Within RPBE//r2SCAN+rVV10, an inhibitor layer of chlorotrimethylsilane (bound by SiMe3Cl → SiC3H9* + Cl*) on W(110) (clean surface) (1.48 nm² supercell) (remark: r2SCAN+rVV10 missed its lab check on layers' densities and losses; its electronic state is in doubt) is found to have a reaction energy per added molecule (from 0 to 0.7 per nm²) of -0.53 eV, a reaction energy per added molecule (from 0.7 to 1.3 per nm²) of -0.55 eV, a reaction energy per added molecule (from 1.3 to 2 per nm²) of 0.05 eV and a reaction energy per added molecule (from 2 to 2.7 per nm²) of 2.17 eV. Within a mean-field microkinetic model on optB88-vdW//rev-vdW-DF2 (worse than guessing on published processes), thermal ALD of WSi2 on Si-terminated tetragonal WSi2(112) from WOF4, then SiH3N(CH3)2 (doses: 10 Pa for 2 s then 100 Pa for 10 s, with 5 s purges) (remark: this model missed its lab check; some by-products' volatility is assumed; saturation is unsure, as dense layers rebuild the surface; no growth of WSi2, with solid SiO2 favoured; that may be false, as this functional puts deposition too far uphill; not yet steady) is found to have a net Si growth per cycle (100 °C) of 0.00 atoms/nm², a net W growth per cycle (100 °C) of 0.00 atoms/nm², a net Si growth per cycle (200 °C) of 0.042 atoms/nm² and a net W growth per cycle (200 °C) of 0.00 atoms/nm². Within r²SCAN, a Ga atom (bonded to 4 O; to 6 O without the defect; 2.35 Å from the defect) at an O vacancy holding one H (charge +1; as H on metal; the missing O was bonded to 3 In and 1 Ga; nearest metals In at 1.9 Å, In at 2.1 Å, Ga at 2.4 Å, In at 2.4 Å and Ga at 3.3 Å) in amorphous InGaZnO4 (remark: such values missed their lab check; a learned potential made the glass; includes a lasting rearrangement of the glass) is found to have a quadrupole coupling C_Q of ⁷¹Ga of -15.9 MHz and a field-gradient asymmetry η of 0.73. Within rev-vdW-DF2, the SiH2N(C(CH3)(NCH3))(CH3) surface species on copper (111) (remark: this method missed its lab check) is found to have a formation energy (against CH4(g), NH3(g), SiH4(g) and H2(g)) of 2.95 eV.